First-principles data

At the r2SCAN meta-GGA level, an O atom (bonded to 1 Ga and 3 Zn; 2.72 Å from the defect) at interstitial H (charge -1; as H on metal; nearest metals Zn at 1.7 Å, Zn at 2.0 Å, Zn at 2.4 Å, Zn at 2.5 Å and Zn at 2.9 Å) in amorphous Ga-Zn oxide (Ga:Zn = 1:5) (remark: not checked against measurements; a learned potential made the glass; usually not the lowest form at this charge; without the cell's charged background, about 0.2 eV higher per unit of positive charge; with the core hole its sign may differ) shows an initial-state O 1s binding-energy shift (relative to its element's mean in the defect-free film) of 0.43 eV and an initial-state O 1s binding-energy shift (relative to the same atom without the defect) of -0.18 eV.
According to r2SCAN meta-GGA, an O atom (bonded to 2 In, 1 Ga and 1 Zn; 3.06 Å from the defect) at an O vacancy (charge 0; the missing O was bonded to 2 In and 1 Zn; nearest metals In at 2.0 Å, Zn at 2.3 Å, In at 2.6 Å, Zn at 2.6 Å and In at 3.0 Å) in amorphous In-Ga-Zn oxide (In:Ga:Zn = 2:1:3) (remark: not checked against measurements; a learned potential made the glass; it may ionize in a larger cell; with the core hole its sign may differ) has an initial-state O 1s binding-energy shift (relative to its element's mean in the defect-free film) of 0.01 eV and an initial-state O 1s binding-energy shift (relative to the same atom without the defect) of -0.04 eV.